{"formula": "the gas-phase reaction PH2(NCO) → PH + HNCO", "xc": "r2SCAN-D4//PBE0-D3(BJ)", "remark": "not checked against measurements", "298 K reaction enthalpy [kJ mol⁻¹]": 200.5}
{"formula": "gas-phase reaction MoOCl3 → MoCl3 + O", "xc": "r2SCAN-D4//PBE0-D3(BJ)", "remark": "not checked against measurements", "ΔHr(T = 298 K) [kJ mol⁻¹]": 613.4}